First-principles data

compound, space group, system, method, remark, result, experiment
ScCu2Ga/AlGaAs2(001), -, -, r²SCAN, -, interface energy 0.23 J/m², -
Al0.8Ge0.2O1.6/4H-SiC heterojunction, -, -, r²SCAN, a learned potential made the glass, insulator density 3.375 g/cm³; insulator's optical permittivity 2.780, -
Ba2Bi2O7, "Imma, no. 74", "La_Ba, 4a site at x = 0, y = 0, z = 0, in equilibrium with the competing phases the host would decompose into", r2SCAN with HSE06 band edges, "further charges may be stable; Its formation energy is below zero at every Fermi level, so either the crystal takes up this defect in bulk, or a competing phase that would limit it isn't listed", formation energy with Fermi level in mid gap -1.19 eV, -
CaMnPd6, "P4/mmm, no. 123", -, r2SCAN + SOC, -, magnetic anisotropy constant -0.11 MJ/m³; magnetic anisotropy energy -0.090 meV per magnetic atom, -
PdTe2/AlGaN2(10-10), -, -, r2SCAN with HSE06 band edges, this method failed its lab check, electron barrier 2.07 eV; hole barrier 2.11 eV, -
wurtzite AlN, -, "Ti_i, growth conditions most conducive to defect formation", r2SCAN with HSE06 band edges, -, formation energy with Fermi level at valence band top (charge +3) -1.26 eV; formation energy with Fermi level at valence band top (charge +2) 1.10 eV, -
Ca2F7Sr, "C2/m, no. 12", -, r2SCAN shifted to the HSE06 gap, -, Abbe number 2.8, -
AsFeORa, "P4/nmm, no. 129", -, r²SCAN, -, field gradient Vzz (Ra) 6.16 ×10²¹ V/m²; field gradient's asymmetry (Ra) 0.05; field gradient Vzz (Fe) 3.57 ×10²¹ V/m²; field gradient's asymmetry (Fe) 0.00; field gradient Vzz (As) -4.14 ×10²¹ V/m²; field gradient's asymmetry (As) 0.01, -
Ir2La4Pt, "I-42d, no. 122", -, r²SCAN, -, quadrupole coupling size (Ir) 608 MHz; highest NQR line (Ir) 307 MHz; field gradient Vzz (Pt) -27.3 ×10²¹ V/m²; field gradient's asymmetry (Pt) 0.00, -
O6OsPtRb, "Imma, no. 74", Os-189 Moessbauer spectrometry, r²SCAN, -, quadrupole coupling (Os) -11.82 mm/s; field gradient Vzz (Os) -16.6 ×10²¹ V/m²; field gradient's asymmetry (Os) 0.65, -
Ca2IrP2Pd, "Pmc21, no. 26", -, r²SCAN, -, field gradient Vzz (Ir) 28.5 ×10²¹ V/m²; field gradient's asymmetry (Ir) 0.65; quadrupole coupling size (Ir) 562 MHz; highest NQR line (Ir) 300 MHz, -
Ni(001)/SiO2(111) (α-cristobalite structure) stack, -, -, r2SCAN+rVV10, this method failed a lab check: a work of adhesion's change between two substrates, work of separation 0.47 J/m²; work of adhesion (at most twice the metal's surface energy) 0.47 J/m²; contact angle 147 degrees, "Ni on SiO2: work of adhesion = 1.02 J/m² (liquid metal, sessile drop)"
gamma-O2Te, -, Cu_i, r2SCAN with HSE06 band edges, -, transition level above valence band (+3/+2) 0.37 eV, -
M-O4TaY, -, "W_Ta, growth conditions most conducive to defect formation", r2SCAN with HSE06 band edges, further charges may be stable, formation energy with Fermi level at valence band top (charge +1) -3.58 eV; formation energy with Fermi level at valence band top (charge 0) 0.44 eV; formation energy with Fermi level at valence band top (charge -1) 5.17 eV; formation energy with Fermi level at valence band top (charge -2) 10.69 eV, -
DyNbO4, "I41/a, no. 88", W_Nb, r2SCAN with HSE06 band edges, -, zero phonon line (hole capture at charge 0) 4.18 eV, -
BaCa2Sr4, "C2/m, no. 12", -, r²SCAN, -, magnetic moment 0.0 μB/atom, -
Ba2O9P2Te, "P-1, no. 2", "V_Ba, site multiplicity 2, Wyckoff letter i, coordinates 0.37, 0.81, 0.42", HSE06, further charges may be stable, transition level above valence band (+2/0) 0.83 eV; transition level below conduction band (+2/0) 4.33 eV; transition level above valence band (0/-1) 1.00 eV; transition level below conduction band (0/-1) 4.16 eV, -
H3NO6Sr2, "P-62m, no. 189", V_H, r2SCAN with HSE06 band edges, -, transition level above valence band (+1/0) 1.05 eV; transition level below conduction band (+1/0) 3.70 eV; transition level above valence band (0/-1) 2.97 eV; transition level below conduction band (0/-1) 1.77 eV, -
C4FeY3, "Immm, no. 71", -, r2SCAN + SOC, -, "orbital moments (spins along [0 0.04 1], Fe) 0.061 μB; orbital moments (spins along [0 1 −0.01], Fe) 0.050 μB", -
IrO6Rh2, "P42/mnm, no. 136", Ir-193 Moessbauer spectrometry, r²SCAN, -, quadrupole splitting (Ir) -3.69 mm/s; field gradient Vzz (Ir) -23.8 ×10²¹ V/m²; field gradient's asymmetry (Ir) 0.13, -
HfO4Zr, "P-1, no. 2", "O_i, growth conditions most conducive to defect formation", r2SCAN with HSE06 band edges, -, formation energy with Fermi level at valence band top (charge +2) 0.89 eV, -
BaCuFS, "P4/nmm, no. 129", based on the r2SCAN crystal structure, "G0W0 and the Bethe-Salpeter equation, for the lowest exciton, which may be dark or indirect", -, theoretical optical gap 2.90 eV, "band gap = 3.2 eV (P4/nmm, 298 K, bulk, undoped)"
CoTi2Te4, C2/m, -, r2SCAN + SOC, -, magnetic anisotropy constant 0.047 MJ/m³; magnetic anisotropy energy 0.016 meV per magnetic atom, -
CuIrMgZn, "Pmmm, no. 47", -, r²SCAN, -, field gradient Vzz (Ir) 9.22 ×10²¹ V/m²; field gradient's asymmetry (Ir) 0.76, -
Ba2O6RuY, "Fm-3m, no. 225", -, r²SCAN, -, Curie Weiss temperature -268 K, Curie-Weiss temperature = -571 K (double perovskite)
MnGa2Se2S2, P1, -, r²SCAN, -, rms displacement along one axis at 0 K (Mn) 0.051 Å; rms displacement along one axis at 0 K (Ga) 0.045 Å; rms displacement along one axis at 0 K (Se) 0.044 Å; rms displacement along one axis at 0 K (S) 0.053 Å, -
NbTiZr, "I212121, no. 24", -, r²SCAN, -, plasma frequency 2.18 eV; rms Fermi velocity 1.49 ×10⁵ m/s; resistivity times mean free path 16.8 ×10⁻¹⁶ Ω m²; lowest plasma frequency 1.89 eV; highest plasma frequency 2.31 eV; resistivity times mean free path along best axis 14.5 ×10⁻¹⁶ Ω m², -
MgGeN2(010) covered by orthorhombic BiVO4(010), -, -, r2SCAN+rVV10 with HSE06 band edges, this method missed its lab check, valence offset (film less substrate) -0.35 eV; conduction offset (film less substrate) -1.13 eV, -
TlBiTe2, R-3m, "neutral Bi vacancy, Bi-rich", r2SCAN+rVV10, "ends as Tl on Bi's site, 4.7 Å from a vacancy of Tl", formation energy 1.8 eV, -
chalcopyrite CuAlSe2, I-42d, on the r2SCAN structure, G0W0@HSE06, -, theoretical least direct gap 2.77 eV, "band gap = 2.7 eV (chalcopyrite, 298 K)"
Ni2PtZn, "I-4m2, no. 119", -, r²SCAN, -, field gradient Vzz (Pt) 5.40 ×10²¹ V/m²; field gradient's asymmetry (Pt) 0.00, -
MnNb3Ru4, "Pmmm, no. 47", -, r2SCAN + SOC, -, "orbital moments (spins along a, Mn) 0.017 μB; orbital moments (spins along b, Mn) 0.016 μB", -